Calculated properties

hybrid DFT (HSE06) gives a-In-Sn-Zn-O (In:Sn:Zn = 4:1:1) containing an H_i defect (averaged across sites) (remark: a learned potential made the glass; not checked against measurements; leaves out levels buried in the valence band, so may be too shallow; some of its traps are shallow in r2SCAN, and may ionise in a larger cell) an ε$_{KS}$ − ε$_{CBM}$ for the occupied defect state, charge -1, hydroxyl with two trapped electrons beside it of -0.58 eV.